Computed values

Q: What does DFT (r2SCAN) give for Ra2ZnIrO6 in Fm-3m?
A: The field gradient Vzz (O) is 10.8 ×10²¹ V/m², the field gradient's asymmetry (O) is 0.00, the quadrupole coupling size (O) is 6.67 MHz and the highest NQR line (O) is 2.00 MHz.

Task: estimate the DFT (r2SCAN) result for Nb3B3C in Cmcm, No. 63.
Answer: mean Bader basin volume (Nb) 11.8 Å³, mean Bader basin volume (B) 8.8 Å³ and mean Bader basin volume (C) 11.5 Å³

Q: What does DFT (r2SCAN) give for HfVRh6 in P4/mmm, No. 123?
A: The quadrupole coupling size (V) is 0.564 MHz and the highest NQR line (V) is 0.121 MHz.

Q: What does r2SCAN+U give for K4GdNp3O12 in C2/m, No. 12?
A: The magnetisation is 0.33 T.

Q: What does DFT (r2SCAN) give for Sc10Ge6C in P-31m, No. 162?
A: The mean Bader charge (Sc) is 1.49 e, the mean Bader charge (Ge) is -2.08 e and the mean Bader charge (C) is -2.42 e.

Task: estimate the r2SCAN+rVV10 result for TlHgRuCl6 in C2, No. 5.
Answer: energy above hull 47 meV/atom, cohesive energy 2.86 eV/atom, density 4.99 g/cm³ and formation energy with spin-orbit coupling -0.875 eV/atom

Task: estimate the r2SCAN+U result for Mn2(PO4)Cl in Pna21.
Answer: formation energy -2.30 eV per atom

Q: What does hybrid DFT (HSE06) give for Ag2MnCl4 in I-42m, No. 121?
A: The calculated band gap is 3.66 eV.